First-principles data

Formula & Symmetry & System & Functional & Remark & Result & experiment \\
\hline
Ta2CS & #166 & (10-10)-plane biaxial strain: -1.2% & r2SCAN meta-GGA & - & DOS within ~0.2 eV of E_F 0.364 states/eV per atom; average band velocity magnitude at E_F 5.561 10⁵ m/s; strain-induced change in total energy 5.188 meV atom⁻¹; ⟨σ_∥⟩ (tension positive) -5.039 GPa & - \\
α-MnS & Fm-3m & - & revPBE & not the ground state & DOS within ~0.2 eV of E_F 0.419 states/eV per atom; average band velocity magnitude at E_F 4.665 10⁵ m/s; spin polarization near the Fermi level 19.28 %; largest local magnetic moment (spin contribution) 4.254 Bohr magnetons & ordered moment 5 μB (α, for Mn, 4.2 K) \\
Ni2MgGe & #225 & at the lattice parameters of Ni2MgSn & DFT (PBE) & - & DOS within ~0.2 eV of E_F 0.632 states/eV per atom; average band velocity magnitude at E_F 5.015 10⁵ m/s; largest local magnetic moment (spin contribution) 0.000 Bohr magnetons & - \\
La2GaAl2As & #44 & +2.4% (001) biaxial strain, out-of-plane dimension fixed & DFT (PBE) & - & DOS within ~0.2 eV of E_F 0.267 states/eV per atom; strain-induced change in total energy 11.61 meV atom⁻¹; ⟨σ_∥⟩ (tension positive) 2.989 GPa & - \\
ThPt2Si2 & #139 & - & DFT-LDA & - & DOS within ~0.2 eV of E_F 0.503 states/eV per atom & - \\
CoTiAl & #107 & - & DFT (PBE) & - & DOS within ~0.2 eV of E_F 0.940 states/eV per atom; average band velocity magnitude at E_F 2.312 10⁵ m/s & - \\
CdI2-type platinum diselenide & - & - & r2SCAN+D3(BJ)-ATM & doubtful: it relaxed to a cell whose proportions differ from the given one's by over 8% & DOS within ~0.2 eV of E_F 0.071 states/eV per atom & - \\
HfZr2TaSi4 & #25 & - & MS2 & - & DOS within ~0.2 eV of E_F 0.450 states/eV per atom & - \\
Mn2Sb & P4/nmm & +4.5% shear strain between [001] and [110] & DFT-LDA & not the ground state & DOS within ~0.2 eV of E_F 1.099 states/eV per atom; spin polarization near the Fermi level 3.44 %; largest local magnetic moment (spin contribution) 2.712 Bohr magnetons & unstrained Mn2Sb (Cu2Sb type, P4/nmm): ordered moment 3.87 μB (for Mn, Mn II site) \\
MoReS2Se2 & #187 & (0001)-plane biaxial strain: +1.6% & PBE+D3(BJ) & - & DOS within ~0.2 eV of E_F 0.473 states/eV per atom; strain-induced change in total energy 4.781 meV atom⁻¹; ⟨σ_∥⟩ (tension positive) 2.539 GPa & - \\
Pd4SiGe3 & #6 & - & WC & - & DOS within ~0.2 eV of E_F 0.257 states/eV per atom & - \\
HfWO4 & #115 & at the lattice parameters of HfZrO4 & DFT (PBE) & - & DOS within ~0.2 eV of E_F 0.882 states/eV per atom & - \\
Hf4WC5 & #166 & uniaxially strained by +2.4% along [0001] & DFT (PBE) & - & DOS within ~0.2 eV of E_F 0.183 states/eV per atom; strain-induced change in total energy 9.778 meV atom⁻¹; axial stress under uniaxial loading (tensile positive) 11.13 GPa & - \\
Mn3AlC & #221 & - & DFT (PBE) & - & DOS within ~0.2 eV of E_F 0.711 states/eV per atom; spin polarization near the Fermi level -39.63 %; largest local magnetic moment (spin contribution) 1.208 Bohr magnetons & ordered moment 1.25 μB (perovskite type, for Mn) \\
Si5C3Ge2 & #119 & uniaxially strained by +2.4% along [001] & r2SCAN meta-GGA & - & DOS within ~0.2 eV of E_F 0.215 states/eV per atom & - \\
La2CoZrO6 & #123 & - & TPSS & - & DOS within ~0.2 eV of E_F 0.107 states/eV per atom; spin polarization near the Fermi level 48.29 %; largest local magnetic moment (spin contribution) 0.943 Bohr magnetons & - \\
Hf2ZrTiN4 & #65 & - & DFT (PBE) & - & DOS within ~0.2 eV of E_F 0.364 states/eV per atom & - \\
AuAgPb3 & #5 & uniaxially strained by -1.5% along [001] & DFT (PBE) & - & DOS within ~0.2 eV of E_F 0.436 states/eV per atom & - \\
MnFeB2 & #11 & (001)-plane biaxial strain: +0.5% & DFT (PBEsol) & - & DOS within ~0.2 eV of E_F 0.519 states/eV per atom; spin polarization near the Fermi level -54.20 %; largest local magnetic moment (spin contribution) 1.671 Bohr magnetons; strain-induced change in total energy 0.618 meV atom⁻¹; ⟨σ_∥⟩ (tension positive) 2.471 GPa & - \\
WTaS2Te2 & - & sheet & DFT (PBE) & - & DOS within ~0.2 eV of E_F 0.615 states/eV per atom & - \\
CoAu3AgCd3 & P4mm & -2.4% uniaxial strain along [001], other dimensions held & DFT (PBE) & - & DOS within ~0.2 eV of E_F 0.552 states/eV per atom; spin polarization near the Fermi level -47.11 %; largest local magnetic moment (spin contribution) 1.450 Bohr magnetons; strain-induced change in total energy 4.273 meV atom⁻¹; axial stress under uniaxial loading (tensile positive) -3.060 GPa & - \\
CsCl-type cobalt monosilicide & #221 & - & MS2 & - & DOS within ~0.2 eV of E_F 0.166 states/eV per atom; average band velocity magnitude at E_F 6.921 10⁵ m/s; spin polarization near the Fermi level 9.05 %; largest local magnetic moment (spin contribution) 0.928 Bohr magnetons & - \\
rutile ruthenium(IV) oxide & - & under 3 GPa & WC & - & DOS within ~0.2 eV of E_F 0.577 states/eV per atom & - \\
TaZrCN & #156 & - & SCAN & - & DOS within ~0.2 eV of E_F 0.661 states/eV per atom; average band velocity magnitude at E_F 2.991 10⁵ m/s & - \\
ErReNi4 & #216 & - & DFT (PBEsol) & doubtful & DOS within ~0.2 eV of E_F 2.380 states/eV per atom; spin polarization near the Fermi level -31.79 %; largest local magnetic moment (spin contribution) 2.645 Bohr magnetons & - \\
CoNiO2 & R-3m & - & DFT (PBEsol) & - & DOS within ~0.2 eV of E_F 0.606 states/eV per atom; average band velocity magnitude at E_F 1.438 10⁵ m/s; spin polarization near the Fermi level -99.14 %; largest local magnetic moment (spin contribution) 2.304 Bohr magnetons & - \\
Fe6MnPt & P4/mmm & - & DFT (PBEsol) & - & DOS within ~0.2 eV of E_F 1.081 states/eV per atom; spin polarization near the Fermi level 9.64 %; largest local magnetic moment (spin contribution) 2.549 Bohr magnetons & - \\
Ba2FeTaO6 & P4/mmm & - & revPBE & not the ground state & DOS within ~0.2 eV of E_F 0.229 states/eV per atom; spin polarization near the Fermi level -59.02 %; largest local magnetic moment (spin contribution) 3.552 Bohr magnetons & - \\
4H-silver & - & (0001)-plane biaxial strain: +1.2% & r2SCAN meta-GGA & - & DOS within ~0.2 eV of E_F 0.260 states/eV per atom; average band velocity magnitude at E_F 14.19 10⁵ m/s & - \\
ErAgOS & #119 & - & DFT (PBE) & doubtful & DOS within ~0.2 eV of E_F 1.407 states/eV per atom & - \\
NiZnSn2 & #164 & under 5 GPa & DFT (PBEsol) & - & DOS within ~0.2 eV of E_F 0.358 states/eV per atom; average band velocity magnitude at E_F 9.353 10⁵ m/s & - \\
η2-AlCu & C2/m & +2.4% uniaxial strain along [001], other dimensions held & DFT (PBE) & - & DOS within ~0.2 eV of E_F 0.201 states/eV per atom & - \\